Computed values

potassium samarium palladium oxide KSmPdO3 in C2/m; r²SCAN (remark: without LO-TO splitting); ω_max(Γ) 674 cm⁻¹